Simulation summary

| crystal | system | theory | remark | result |
|---|---|---|---|---|
| indium gallium oxide (amorphous, 1 In per 2 Ga) | Ga atom (bonded to 4 O; to 5 O without the defect; 3.40 Å from the defect) at interstitial H (charge -1; as a hydroxyl; nearest metals Ga at 2.4 Å, Ga at 2.6 Å, In at 2.7 Å, Ga at 2.9 Å and In at 2.9 Å) | HSE06 on r²SCAN geometries | such values missed their lab check; a learned potential made the glass; metals trap two of the electrons, and in HSE06 such forms are almost never as stable as charge +1; includes a lasting rearrangement of the glass | quadrupole coupling C_Q of ⁷¹Ga 20.6 MHz |
| gallium zinc oxide (amorphous, 5 Ga per 1 Zn) | Ga atom (bonded to 4 O at 1.81 to 1.96 Å), quenched, defect-free, sample ID 5 | DFT-r2SCAN | such values missed their lab check; a learned potential made the glass | quadrupole coupling C_Q of ⁷¹Ga -19.0 MHz; field-gradient asymmetry η 0.81 |
| indium gallium oxide (amorphous, 1 In per 5 Ga) | Ga atom (bonded to 4 O at 1.80 to 1.90 Å), quenched, defect-free, sample ID 7 | HSE06 on r²SCAN geometries | such values missed their lab check; a learned potential made the glass | quadrupole coupling C_Q of ⁷¹Ga -19.7 MHz |
| non-crystalline Ga₂O₃ | Ga atom (bonded to 5 O; 4.00 Å from the defect) at an O vacancy holding one H (charge -1; as H on metal; the missing O was bonded to 3 Ga; nearest metals Ga at 1.6 Å, Ga at 1.9 Å, Ga at 2.1 Å, Ga at 3.2 Å and Ga at 3.4 Å) | HSE06 on r²SCAN geometries | such values missed their lab check; a learned potential made the glass; metals trap two of the electrons | quadrupole coupling C_Q of ⁷¹Ga -11.3 MHz |
| gallium zinc oxide (amorphous, 1 Ga per 1 Zn) | Ga atom (bonded to 4 O at 1.81 to 1.87 Å), quenched, defect-free, sample ID 4 | DFT-r2SCAN | such values missed their lab check; a learned potential made the glass | quadrupole coupling C_Q of ⁷¹Ga 7.2 MHz; field-gradient asymmetry η 0.72 |
| amorphous oxide with a metal composition of In:Ga:Zn = 1:2:1 | Ga atom (bonded to 4 O; 3.09 Å from the defect) at an O vacancy holding one H (charge +1; as H on metal; the missing O was bonded to 1 In, 1 Ga and 1 Zn; nearest metals Zn at 2.0 Å, Ga at 2.0 Å, In at 2.9 Å, Ga at 3.1 Å and Ga at 3.2 Å) | DFT-r2SCAN | such values missed their lab check; a learned potential made the glass | quadrupole coupling C_Q of ⁷¹Ga 19.6 MHz; field-gradient asymmetry η 0.78 |
| gallium zinc oxide (amorphous, 2 Ga per 1 Zn) | Ga atom (bonded to 4 O; 3.49 Å from the defect) at interstitial H (charge -1; as H on metal; nearest metals Ga at 1.6 Å, Ga at 2.0 Å, Ga at 2.5 Å, Ga at 3.1 Å and Zn at 3.4 Å) | DFT-r2SCAN | such values missed their lab check; a learned potential made the glass; usually not the lowest form at this charge; the sign means little, as η is near 1 | quadrupole coupling C_Q of ⁷¹Ga 15.8 MHz; field-gradient asymmetry η 0.98 |
| amorphous In-Ga-Zn oxide (In:Ga:Zn = 1:4:1) | Ga atom (bonded to 4 O at 1.81 to 1.93 Å), defect-free, quenched sample 5 | HSE06 on r²SCAN geometries | such values missed their lab check; a learned potential made the glass | quadrupole coupling C_Q of ⁷¹Ga -13.4 MHz |
| amorphous Ga-Zn oxide (Ga:Zn = 1:2) | Ga atom (bonded to 4 O; 3.66 Å from the defect) (the higher in coupling of 2 such) at interstitial H (charge -1; as H on metal; nearest metals Ga at 1.6 Å, Ga at 2.4 Å, Zn at 3.0 Å, Zn at 3.2 Å and Zn at 3.3 Å) | HSE06 on r²SCAN geometries | such values missed their lab check; a learned potential made the glass; usually not the lowest form at this charge; includes a lasting rearrangement of the glass | quadrupole coupling C_Q of ⁷¹Ga 15.1 MHz |
| amorphous oxide with a metal composition of In:Ga:Zn = 3:2:1 | Ga atom (bonded to 4 O; 2.92 Å from the defect) at interstitial H (charge -1; as H on metal; nearest metals Ga at 1.6 Å, Zn at 1.8 Å, Ga at 2.9 Å, Ga at 3.2 Å and In at 3.4 Å) | LAK on r²SCAN geometries | such values missed their lab check; a learned potential made the glass; usually not the lowest form at this charge | quadrupole coupling C_Q of ⁷¹Ga 12.3 MHz |
| indium gallium oxide (amorphous, 2 In per 1 Ga) | Ga atom (neighbours O at 1.85, 1.87, 2.03 and 2.08 Å; H at 1.80 Å; nearest metal In at 3.20 Å; 1.8 Å from the defect) at an O vacancy holding one H (charge -1; as H on metal; the missing O was bonded to 2 In and 1 Ga; nearest metals Ga at 1.9 Å, In at 2.2 Å, In at 2.3 Å, In at 3.0 Å and In at 3.6 Å) | DFT-r2SCAN | such values missed their lab check; a learned potential made the glass; it may ionize in a larger cell; metals trap two of the electrons, and in HSE06 such forms are almost never as stable as charge +1; includes a lasting rearrangement of the glass | quadrupole coupling C_Q of ⁷¹Ga -12.8 MHz; field-gradient asymmetry η 0.79 |
| amorphous oxide with a metal composition of In:Ga:Zn = 2:3:1 | Ga atom (bonded to 4 O; 3.00 Å from the defect) at an O vacancy holding one H (charge +1; as H on metal; the missing O was bonded to 1 In, 2 Ga and 1 Zn; nearest metals Ga at 1.8 Å, Zn at 2.2 Å, In at 2.4 Å, Ga at 3.1 Å and Zn at 3.5 Å) | LAK on r²SCAN geometries | such values missed their lab check; a learned potential made the glass; includes a lasting rearrangement of the glass; the sign means little, as η is near 1 | quadrupole coupling C_Q of ⁷¹Ga -21.3 MHz |
| amorphous In-Ga oxide (In:Ga = 1:1) | Ga atom (bonded to 4 O at 1.82 to 1.84 Å), defect-free, quenched sample 6 | HSE06 on r²SCAN geometries | such values missed their lab check; a learned potential made the glass | quadrupole coupling C_Q of ⁷¹Ga 11.7 MHz |
| amorphous oxide with a metal composition of In:Ga:Zn = 1:3:2 | Ga atom (neighbours O at 1.83, 1.84, 1.85 and 1.85 Å; nearest metal Zn at 2.90 Å; 2.33 Å from the defect) at an O vacancy (charge +2; the missing O was bonded to 1 In, 2 Ga and 1 Zn; nearest metals In at 2.0 Å, Ga at 2.3 Å, Zn at 2.4 Å, Ga at 2.4 Å and In at 2.7 Å) | HSE06 on r²SCAN geometries | such values missed their lab check; a learned potential made the glass; includes a lasting rearrangement of the glass; the sign means little, as η is near 1 | quadrupole coupling C_Q of ⁷¹Ga -7.7 MHz; field-gradient asymmetry η 0.97 |
| amorphous InGaZnO4 of low density (5.24 g/cm³) | Ga atom (bonded to 4 O; 2.85 Å from the defect) at an O vacancy with one H 2.8 Å away (charge -1; as H on metal; the missing O was bonded to 2 Ga and 2 Zn; the metals nearest to the vacant site are Ga at 1.5 Å, Ga at 1.6 Å, Zn at 2.5 Å, Zn at 2.8 Å and Ga at 3.6 Å) | HSE06 on r²SCAN geometries | such values missed their lab check; a learned potential made the glass; metals trap two of the electrons, and in HSE06 such forms are almost never as stable as charge +1; the sign means little, as η is near 1 | quadrupole coupling C_Q of ⁷¹Ga 16.6 MHz |